Ba3GeTeS4 (Pnma): calculated and measured properties

### Band gap
| source | value | notes |
|---|---|---|
| lab | 2.5 eV | orthorhombic |
| HSEsol | 2.84 eV | calculated |